First-principles data

With rVV10, we obtain for Pb3CdSSe3 (Imm2, #44) (remark: doubtful) an electron band mass of 0.22 m_0. Calculations on Sr2AuP (R3m) with optB88-vdW yield an electron band mass of 0.36 m_0. With PBEsol, we obtain for YAl2InO6 (R-3, #148) an electron band mass of 0.38 m_0. Calculations on CsMgCuSe2 (Cmme, #67) with rev-vdW-DF2 (remark: doubtful) yield an electron band mass of 0.40 m_0. Calculations on K2CuIrH6 (P-3m1, #164) with HSE06 yield an electron band mass of 0.69 m_0. Calculations on Li2SiF6 (P-31m) with r2SCAN yield an electron band mass of 0.69 m_0. Calculations on Ca4AsTe2Cl (I4/mmm) with PBEsol yield an electron band mass of 0.34 m_0. Calculations on InGaAl3P5 (Imm2, #44) with rMS-RPBEl (remark: doubtful) yield an electron band mass of 0.35 m_0. Calculations on Pt2S2ClF3 (P1, #1) with rVV10 (remark: doubtful) yield an electron band mass of 0.91 m_0. With LDA, we obtain for CaCdNH (P63mc, #186) an electron band mass of 0.22 m_0. With M11-L, we obtain for NaAlS2 (R3m, #160) an electron band mass of 0.50 m_0. Calculations on Ba3PtO4 (I4/mmm, #139) with GAM yield an electron band mass of 0.86 m_0. With PBEsol, we obtain for Na3InP2 (Ibam, #72) an electron band mass of 0.11 m_0. Calculations on CsNaK2I4 (P2/m, #10) with r2SCAN yield an electron band mass of 0.35 m_0. With r2SCAN+rVV10, we obtain for LiTlTiF6 (P312, #149) (remark: doubtful) an electron band mass of 9.30 m_0. Calculations on Cs3PS3 (R3m, #160) with HSE06 yield an electron band mass of 0.71 m_0.